DFT results

Calculations on an ordered monolayer of the phosphonic acid C18H39O3P (R-PO(OH)2 → RPO3* + H2, R = octadecyl) on bare Ru(0001) surface (molecular coverage 3.17 nm⁻², 1 per periodic cell) with rev-vdW-DF2 (remark: this kind of calculation missed its lab check; such tilts were far too large) yield a chain tilt with respect to the substrate normal of 57 degrees.
With rev-vdW-DF2, we obtain for an ordered monolayer of the sulfonic acid C18H38O3S (R-SO3H → RSO3* + ½ H2, R = octadecyl) on bare Al(111) surface (molecular coverage 3.63 nm⁻², 1 per periodic cell) (remark: this kind of calculation missed its lab check; such tilts were far too large) a chain tilt with respect to the substrate normal of 48 degrees.